Computed values

formula	symmetry	system	method	remark	result
Y5CuTe4	I4/m	-	PBEsol	-	D(E) averaged from about 0.2 eV below to about 0.2 eV above EF 0.470 states/eV per atom; Hill shear modulus 34.50 GPa; Hill-averaged Young's modulus 88.00 GPa; elastic stiffness constant C11 134.1 GPa; elastic stiffness constant C12 39.04 GPa; elastic stiffness constant C13 18.02 GPa
Co2NiCu3	P3m1	(11-20) face, d_slab = 6.2 Å	HSE06	-	D(E) averaged from about 0.2 eV below to about 0.2 eV above EF 0.246 states/eV per atom; spin polarization near EF -16.00 %; max. atomic spin moment ms 2.150 Bohr magnetons
Ag3Sn	P6_3/mmc	(0001) face, d_slab = 4.7 Å	LDA	doubtful: the k-mesh, or the interpolation on it, may be too coarse	D(E) averaged from about 0.2 eV below to about 0.2 eV above EF 0.472 states/eV per atom
AgInBi	F-43m	(1 1 0) face, d_slab = 12.0 Å	HSE03	doubtful	D(E) averaged from about 0.2 eV below to about 0.2 eV above EF 0.493 states/eV per atom
CrCu8	I4/mmm	(1 0 0) face, d_slab = 7.6 Å	r2SCAN	doubtful	D(E) averaged from about 0.2 eV below to about 0.2 eV above EF 0.417 states/eV per atom; spin polarization near EF 0.61 %
Ni5GeAs2	-	slab cut parallel to the (001) plane, film thickness ~11 Å, plane indexed on the ordered lattice	HSE12s+SOC	-	D(E) averaged from about 0.2 eV below to about 0.2 eV above EF 0.371 states/eV per atom
ZrCd	P4/nmm	(1 1 0) face, d_slab = 6.5 Å	HISS	-	D(E) averaged from about 0.2 eV below to about 0.2 eV above EF 0.999 states/eV per atom
VPt4Pd2	C2/m	-	PBEsol	-	D(E) averaged from about 0.2 eV below to about 0.2 eV above EF 0.978 states/eV per atom; Hill shear modulus 97.45 GPa; Hill-averaged Young's modulus 260.2 GPa; Poisson's ratio νH in the Hill approximation 0.335; longitudinal sound velocity vl (polycrystalline) 4.794 km/s; polycrystalline transverse sound velocity 2.388 km/s
LaPt2B2C (lanthanum platinum borocarbide)	I4/mmm	(1 0 0) face, d_slab = 3.8 Å	HSE06	-	D(E) averaged from about 0.2 eV below to about 0.2 eV above EF 0.268 states/eV per atom
NaReF6	Fm-3m	-	PBEsol	-	D(E) averaged from about 0.2 eV below to about 0.2 eV above EF 0.968 states/eV per atom; spin polarization near EF 100 %; max. atomic spin moment ms 1.078 Bohr magnetons
PdNi4S8	F-43m	(0 0 1) face, d_slab = 9.4 Å	r2SCAN+rVV10	-	D(E) averaged from about 0.2 eV below to about 0.2 eV above EF 0.492 states/eV per atom
Pd2Cu7	P-31m	(11-20) face, d_slab = 4.5 Å	PBEsol	doubtful	D(E) averaged from about 0.2 eV below to about 0.2 eV above EF 0.309 states/eV per atom
BaCu2Si	Pmmn	(100) surface, 12.5 Å film	vdW-DF-cx	doubtful	D(E) averaged from about 0.2 eV below to about 0.2 eV above EF 0.360 states/eV per atom
Y3Au2Ag3	P-62m	(10-10) surface, 19.1 Å film	rev-vdW-DF2	-	D(E) averaged from about 0.2 eV below to about 0.2 eV above EF 0.743 states/eV per atom
Ca6GaAl	I4/mmm	(100) surface, 7.9 Å film	r2SCAN	doubtful	D(E) averaged from about 0.2 eV below to about 0.2 eV above EF 0.882 states/eV per atom
Ni6Cu3Sn2Sb	P-3m1	(10-10) face, d_slab = 7.2 Å	optPBE-vdW	doubtful	D(E) averaged from about 0.2 eV below to about 0.2 eV above EF 0.708 states/eV per atom
CaRh2GaGe	P4/nmm	-	HSE06	-	D(E) averaged from about 0.2 eV below to about 0.2 eV above EF 0.298 states/eV per atom
Pd2CuIn	I4/mmm	(1 0 0) face, d_slab = 8.1 Å	optB88-vdW	-	D(E) averaged from about 0.2 eV below to about 0.2 eV above EF 0.420 states/eV per atom
Au4Cu2Zn3	C2/m	(001) surface, 5.9 Å film	HSE06	doubtful: the k-mesh, or the interpolation on it, may be too coarse	D(E) averaged from about 0.2 eV below to about 0.2 eV above EF 0.273 states/eV per atom
SrNbO3	R-3c	(11-20) face, d_slab = 11.4 Å	HSE06	-	D(E) averaged from about 0.2 eV below to about 0.2 eV above EF 0.274 states/eV per atom
SrMgAg5	I-4m2	-	r2SCAN	-	D(E) averaged from about 0.2 eV below to about 0.2 eV above EF 0.368 states/eV per atom
Nb4CrSi3	I4/mcm	(1 0 1) face, d_slab = 6.6 Å	PBEsol	doubtful	D(E) averaged from about 0.2 eV below to about 0.2 eV above EF 0.771 states/eV per atom; spin polarization near EF -3.16 %; max. atomic spin moment ms 2.014 Bohr magnetons
ordered Sr1.5Ca0.5Zn	P4mm	(1 1 0) face, d_slab = 10.9 Å	HSE06	-	D(E) averaged from about 0.2 eV below to about 0.2 eV above EF 0.832 states/eV per atom
TiPtSi2	Pmn21	(010) surface, 5.6 Å film	r2SCAN+SOC	-	D(E) averaged from about 0.2 eV below to about 0.2 eV above EF 0.644 states/eV per atom
SrPtGe	P2_13	(0 0 1) face, d_slab = 13.2 Å	PBEsol	-	D(E) averaged from about 0.2 eV below to about 0.2 eV above EF 0.490 states/eV per atom
Li2RuBr6	P-31m	sheet, 2 layers	r2SCAN+D3(BJ)	doubtful: the run may have ended in a false, metastable or unconverged electronic or spin state	D(E) averaged from about 0.2 eV below to about 0.2 eV above EF 0.485 states/eV per atom
Pt3Sb2	Ibam	-	r2SCAN	-	D(E) averaged from about 0.2 eV below to about 0.2 eV above EF 0.295 states/eV per atom
Hf3Rh2PdGaAl2	Amm2	-	r2SCAN	-	D(E) averaged from about 0.2 eV below to about 0.2 eV above EF 0.432 states/eV per atom
Pd3Se2	Cmcm	(100) surface, 5.4 Å film	HISS	doubtful	D(E) averaged from about 0.2 eV below to about 0.2 eV above EF 0.288 states/eV per atom
Pt5Sn	C2/m	(100) surface, 12.5 Å film	HISS	-	D(E) averaged from about 0.2 eV below to about 0.2 eV above EF 0.551 states/eV per atom
CaYTeSe	R3m	-	r2SCAN	-	D(E) averaged from about 0.2 eV below to about 0.2 eV above EF 0.401 states/eV per atom; ⟨vF⟩ 5.682 10⁵ m/s
Mg4AgIn5	-	slab cut parallel to the (110) plane, roughly 9 Å in thickness, outermost In sites occupied by Cd	HSE06	doubtful	D(E) averaged from about 0.2 eV below to about 0.2 eV above EF 0.368 states/eV per atom